Calculated properties

[GGA-PBE] Cs2Ga2TeS3 in P1: Te–neighbour distance averaged over the 2 closest atoms = 2.650 Å